Simulation summary

cubic MgZnIn₄O₈ (space group F4̄3m)
functional: GGA-PBE
ρ: 6.060 g/cc
mean NN distance: 2.097 angstrom
a-axis length: 9.053 angstrom
average nearest-neighbor distance at the 6-coordinate In site: 2.211 angstrom